Computed values

| Crystal | Case | Theory | Remark | Result |
|---|---|---|---|---|
| monoclinic HfO2(-111) bearing 2.3 terminal OH and 2.3 bridging OH per nm² (hydroxylated) | reaction O-H* + SiH(NMe2)3 → O-SiH(NMe2)2* + HNMe2 (first ligand exchange), simulation cell of area 1.31 nm² | r2SCAN+rVV10 | not checked against measurements | energy of adsorption of the unreacted species (exothermic taken as negative) -1.31 eV; reaction energy at the best site found, after byproduct desorption and relative to the separated reactants -1.76 eV |
| Si(111), with one Cl on each top Si atom | etch step Br2(g) → 2 Br (near the surface, with no covalent bond to it), with none of the surface's bonds parted (the first reaction of Br2 near the Si-Si back bond of (*Si)3SiCl), 1.15 nm² cell | HSE06-D3(BJ)//r2SCAN+rVV10 with a ωB97M-V cluster correction | not checked against measurements | adsorption energy of the unreacted molecule (negative = exothermic) -0.23 eV |
| β-Si3N4(0001) with 6.0 NH2 and 6.0 NH per nm² | reaction N-H* + SiMe2(OMe)2 → N-SiMe2(OMe)* + MeOH (first ligand exchange), 1.50 nm² cell | HSE06-D3(BJ)//r2SCAN+rVV10 with a CCSD(T) cluster correction | not checked against measurements | energy of adsorption of the unreacted species (exothermic taken as negative) -0.59 eV; overall reaction energy ΔE (isolated reactants → isolated products) 0.00 eV; energy change on going from infinitely separated reactants to surface-bound products, before any desorb -0.42 eV; volatile by-product desorption energy 0.41 eV |
| bare a-Al2O3 slab | ligand transfer O* + BBr3 → O-BBr2* + Br*, which hands Br to a top Al atom (originally bonded to 3 O), cell area 1.11 nm² | HSE06-D3(BJ)//r2SCAN+rVV10 | not checked against measurements; one patch of a glass that a learned potential made | adsorption energy of the unreacted molecule (negative = exothermic) -2.50 eV; energy of reaction, separated reactants to product -3.21 eV |
| H-covered Ge(100)-(2×1) at 1 ML (one H per dimer atom) | reaction Ge-H* + ZrCl4 → Ge-Cl* + ZrHCl3 (ligand's swap with surface hydrogen), surface supercell of 1.28 nm² | r2SCAN+rVV10 | not checked against measurements | precursor-state adsorption energy before reaction (negative = bound) -0.57 eV; reaction energy ΔE, separated reactants → separated products 1.38 eV; reaction energy excluding product desorption (separated reactants to adsorbed products) 0.52 eV; energy of desorption of the gaseous product 0.86 eV |
| bare wz-ZnO(10-10) surface | reaction ZrCp(NMe2)3 → Zr(C5H5)(NMe2)2* + NMe2* (dissociative adsorption), surface supercell of 1.34 nm² | rev-vdW-DF2//r2SCAN+rVV10 | not checked against measurements | precursor-state adsorption energy before reaction (negative = bound) -2.58 eV; product energy referenced to the separated reactants -2.73 eV; reaction energy relative to the separated reactants, product at the best site found -3.54 eV |
| Si0.5Ge0.5(100)-(2×1) with its dimer atoms each bearing one Cl | etch step H(g) → H (on the site's own Ge), with the surface's Ge-Si and Ge-Cl parted, and Si-Cl formed (the first reaction of H• near the Ge-Si back bond of (*Si)GeCl3; once the site has reacted with 2 Cl2), 1.22 nm² cell, Ge site starting with 2.17, 2.17 and 2.17 Å bonds to Cl and one 2.52 Å bond to Si | r2SCAN+rVV10 | not checked against measurements; includes the strain of a crowded layer; one random arrangement of the alloy | adsorption energy of the unreacted molecule (negative = exothermic) -0.06 eV |
| hydroxylated anatase TiO2(001) with 4.7 terminal OH/nm² | reaction O-TiF3* + H2O → O-TiF2(OH)* + HF (co-reactant's ligand exchange; following O-H* + TiF4 → O-TiF3* + HF; the grafted Ti is bonded to one O and one OH of the surface), surface supercell of 1.28 nm² | rev-vdW-DF2//r2SCAN+rVV10 | not checked against measurements | precursor-state adsorption energy before reaction (negative = bound) -0.58 eV; reaction energy ΔE, separated reactants → separated products 0.44 eV; E(separated products, best site found) − E(separated reactants) 0.20 eV; reaction energy excluding product desorption (separated reactants to adsorbed products) 0.07 eV; energy of desorption of the gaseous product 0.37 eV |
| α-cristobalite SiO2(101) slab with 4.9 single Si–OH groups per square nanometer of surface | reaction O-Si(OEt)3* + N2H4 → O-Si(OEt)2(NHNH2)* + EtOH (co-reactant's ligand exchange; following O-H* + Si(OEt)4 → O-Si(OEt)3* + EtOH; the grafted Si is bonded to one O of the surface), simulation cell of area 1.63 nm² | r2SCAN+rVV10 | not checked against measurements | energy of adsorption of the unreacted species (exothermic taken as negative) -0.91 eV; overall reaction energy ΔE (isolated reactants → isolated products) 0.57 eV; reaction energy at the best site found, after byproduct desorption and relative to the separated reactants 0.38 eV; energy change on going from infinitely separated reactants to surface-bound products, before any desorb -0.08 eV; volatile by-product desorption energy 0.66 eV |
| hydroxylated bixbyite In2O3(111) with 3.4 bridging OH/nm² | reaction O-H* + AlCl3 → O-AlCl2* + HCl (first ligand exchange), surface supercell of 1.78 nm² | ωB97M-V//r2SCAN+rVV10 | not checked against measurements | precursor-state adsorption energy before reaction (negative = bound) -3.27 eV; reaction energy ΔE, separated reactants → separated products -1.74 eV; E(separated products, best site found) − E(separated reactants) -1.91 eV; reaction energy excluding product desorption (separated reactants to adsorbed products) -2.09 eV; energy of desorption of the gaseous product 0.35 eV |
| hydroxylated m-ZrO2(-111) surface bearing 2.3 terminal and 2.3 bridging OH plus 2.3 H2O per nm² | reaction O-H* + ZrCp(NMe2)3 → O-Zr(C5H5)(NMe2)2* + HNMe2 (first ligand exchange), surface supercell of 1.33 nm² | ωB97M-V//r2SCAN+rVV10 | not checked against measurements | precursor-state adsorption energy before reaction (negative = bound) -1.15 eV; reaction energy ΔE, separated reactants → separated products -1.78 eV; E(separated products, best site found) − E(separated reactants) -1.86 eV; reaction energy excluding product desorption (separated reactants to adsorbed products) -1.49 eV |
| clean GaAs(110) | etch step CHF3(g) → CHF2 (on 1 As) + F (on 1 Ga) (CHF3 breaking its C-F bond), in-plane cell area of 1.35 nm² | r2SCAN+rVV10 | not checked against measurements | adsorption energy of the pre-reaction complex (negative if exothermic) -0.29 eV; relative energy of the product (separated reactants = 0) -0.68 eV |